{"compound": "β-Si3N4(0001) terminated with 6.0 NH2 and 6.0 NH groups per nm²", "system": "reaction Hf-N-H* + AlCl3 → Hf-N-AlCl2* + HCl (next cycle's ligand exchange; following N-H* + HfCl4 → N-HfCl3* + HCl and then N-HfCl3* + NH3 → N-HfCl2(NH2)* + HCl and then N-HfCl2(NH2)* + NH3 → N-HfCl(NH2)2* + HCl and then N-HfCl(NH2)2* + NH3 → N-Hf(NH2)3* + HCl; the grafted Hf is bonded to one N and two NH2 of the surface), lateral cell area of 1.50 nm²", "method": "r²SCAN+rVV10", "formed Al-N bond length in the final state (FS) [Å]": 1.81}